crystal; case; theory; shortest zinc-zinc bond from adsorbate to surface [Å]
Zn adatom on the Rh(111) surface with an initial Zn areal density of 15.9 nm⁻²; supercell area of 1.57 nm²; rev-vdW-DF2; 2.63